First-principles data

When a neutral V_Si center in UOs2Si2 [C2/m] (30-atom supercell) is calculated with SOGGA, the density of states within about 0.4 eV of the Fermi level is 1.190 states/eV per atom, the spin polarisation near the Fermi level is 3.50 %, the net spin moment of the cell is 1.007 μB and the largest spin moment on one atom is 1.603 μB.
When a Zn_Si center in hexagonal YSi2 (1 in every 16 substituted) is calculated with rVV10 (remark: doubtful: it includes the strain energy of another functional's geometry), the substitution energy is -0.80 eV.
When a sheet of Bi3SbS2Te4 [Pm] (1 layer) is calculated with HISS (remark: doubtful), the ionization energy is 5.58 eV.
When ScSeS [C2/m] is calculated with hybrid DFT (HSE06), the computed smallest direct gap is 1.817 eV.
We ran mBEEF on an atomically thin sheet of Na2HfI6 [R-3] (1L) (remark: doubtful: it includes the strain energy of another functional's geometry) and found that its formation energy is -1.28 eV per atom.
When the (10-10) surface of PdRhSe3 [R-3] (5.5 Å film) is calculated with optB88-vdW, the density of states within about 0.2 eV of the Fermi level is 0.640 states/eV per atom.
When Sc2IrAl [P4/mmm] is calculated with BEEF-vdW, the volume is 18.1 Å³ per atom.
We ran DFT-PBEsol on MgRuCoSi [F-43m] (remark: without LO-TO splitting) and found that its highest zone-center phonon is 380 cm⁻¹.
When MnPt8 [I4/mmm] is calculated with DFT-PBEsol, the formation energy is -0.16 eV per atom.
We ran mBJ on Se substituting for P (site 1 of 2) in Al4P2AsSb [I-4] (1 in 8) (remark: doubtful) and found that its net spin moment of the cell is 0.000 μB and its largest spin moment on one atom is 0.000 μB.
When Li4Hf3TiRh4Pb4 [P-43m] is calculated with MACE-MPA-0+D3(BJ) (machine-learned potential), the transverse speed of sound in a polycrystal is 2.311 km/s and the elastic Debye temperature is 303.0 K.
We ran r2SCAN+rVV10 on the Ir3Rh (100) surface [I4/mmm] (9.5-Å-thick slab) and found that its surface energy is 3.49 J/m².